First-principles data

Within DFT-LDA, NbC (niobium carbide) [F-43m, No. 216] is found to have a computed band gap of 0.00 eV. In experiments on NbC (phase not stated), the band gap is 0 eV (a metal, no gap).
MnCo5Ga2 [I4/mmm, No. 139] ((110) in-plane biaxial strain of -2%) was studied in r2SCAN meta-GGA, where its computed band gap equals 0.00 eV.
Ca3ZnO4 [Amm2, No. 38] was studied in GW (G₀W₀@r2SCAN), where its computed band gap equals 4.10 eV.
Within DFT (PBEsol), FeIr2Ga [Fm-3m] (at 6 GPa) is found to have a computed band gap of 0.00 eV.